Simulation summary

With RPBE, we obtain for Au self-diffusion along the Σ11 (113)[1-10] symmetric tilt grain boundary in fcc Au (remark: the same calculation in r2SCAN missed its lab check; may depend on the cell's width) a change in diffusion activation energy from bulk to boundary (direction of lowest activation energy) of -0.31 eV. Calculations on Cd migration along the Σ9 (221)[1-10] symmetrical tilt grain boundary in fcc Cu with DFT (PBEsol) (remark: the same calculation in r2SCAN missed its lab check; may depend on the cell's width) yield a change in diffusion activation energy from bulk to boundary (direction of lowest activation energy) of -1.05 eV and a ΔQ + E_seg for the direction of lowest activation energy, with ΔQ = Qgb − Q_bulk of -1.44 eV.